[r2SCAN with a full core hole] low-density amorphous InGaZnO4 (5.53 g/cm³), O atom (neighbours Ga at 1.82 Å (which has 4 O), Ga at 1.89 Å (3 O), In at 2.06 Å (5 O); 3.01 Å from the defect) at an O vacancy (charge 0; the missing O was bonded to 2 In, 1 Ga and 1 Zn; nearest metals Ga at 1.4 Å, Zn at 1.6 Å, In at 2.5 Å, In at 2.9 Å and Ga at 3.1 Å), broadened by 1 eV, energy scale aligned to the experimental peak of ZnO (remark: such values missed their lab check; a learned potential made the glass): O K-edge absorption onset at a cross section of 0.25 Mb = 532.44 eV, centre of gravity of the oxygen K-edge X-ray absorption spectrum over 528–548 eV = 538.66 eV, O K-edge XANES peak energy (peak 1 of 2) = 535.0 eV, O K-edge XAS peak position (peak 2 of 2) = 542.9 eV